Simulation summary

compound  case  theory  remark  thermochemical threshold energy at 0 K [eV]
the gas-phase dissociative electron attachment e⁻ + Nb(NtBu)H2 → NbH2 + NtBu⁻  -  CCSD(T)//ωB97X-D3(BJ)  not checked against measurements; some of this molecule's thresholds have a large triples correction  5.66
the gas-phase dissociative electron attachment e⁻ + IrMeCl3 → IrCl3⁻ + CH3  -  B2GP-PLYP-D3(BJ)//ωB97X-D3(BJ)  not checked against measurements; a ground state's spin is unsure  -1.02
gas-phase dissociative ionization e⁻ + SnCl4(thf) → SnCl4 + THF⁺ + 2 e⁻  thf: tetrahydrofuran  ωB97M-V//ωB97X-D3(BJ)  not checked against measurements  9.80
gas-phase electron-impact dissociative ionization e + FeBr2 → FeBr⁺ + Br + 2e  -  B2GP-PLYP-D3(BJ)//ωB97X-D3(BJ)  not checked against measurements  11.89
dissociative electron capture by gaseous GaHFCl to give GaHF⁻ and atomic chlorine  -  CCSD(T)//ωB97X-D3(BJ)  not checked against measurements  2.64
gas-phase dissociative electron attachment e⁻ + In(OEt)3 → In(OEt)2 + OEt⁻  -  B2GP-PLYP-D3(BJ)//ωB97X-D3(BJ)  not checked against measurements  1.35
gas-phase dissociative electron attachment e⁻ + PH2(SMe) → PH2⁻ + SMe  -  r²SCAN-D4//ωB97X-D3(BJ)  not checked against measurements  1.46
the gas-phase dissociative ionization e⁻ + InH2Me → InH2⁺ + CH3 + 2 e⁻  -  CCSD(T)//ωB97X-D3(BJ)  not checked against measurements  9.41
CuCl⁺ + H2O + 2e⁻ channel in electron ionization of gas-phase CuCl(OH2)  -  PBE0-D3(BJ)//ωB97X-D3(BJ)  not checked against measurements  11.10
the gas-phase dissociative electron attachment e⁻ + BH2I → BH2 + I⁻  -  PBE0-D3(BJ)//ωB97X-D3(BJ)  not checked against measurements  0.75
gas-phase dissociative electron attachment e⁻ + SiH2(OEt)2 → SiH(OEt)2⁻ + H  -  B2GP-PLYP-D3(BJ)//ωB97X-D3(BJ)  not checked against measurements  2.76
dissociative electron capture by gaseous TiF4(PH3) to give TiF3(PH3)⁻ and atomic fluorine  -  r²SCAN-D4//ωB97X-D3(BJ)  not checked against measurements  4.95
gas-phase ion-pair formation e⁻ + AsH2Et → AsHEt⁺ + H⁻ + e⁻  -  ωB97M-V//ωB97X-D3(BJ)  not checked against measurements  10.19
the gas-phase dissociative ionization e⁻ + FeCl(CO)4 → Fe(CO)4 + Cl⁺ + 2 e⁻  -  B2GP-PLYP-D3(BJ)//ωB97X-D3(BJ)  not checked against measurements; a ground state's spin is unsure; spin-contaminated  16.03
electron-impact fragmentation of RuI(CO) gas into the cation Ru(CO)⁺ and the atomic anion I⁻  -  ωB97M-V//ωB97X-D3(BJ)  not checked against measurements; a ground state's spin is unsure  6.85
gas-phase dissociative ionization e⁻ + WF5(NHMe) → WF5⁺ + NHMe + 2 e⁻  -  r²SCAN-D4//ωB97X-D3(BJ)  not checked against measurements  12.13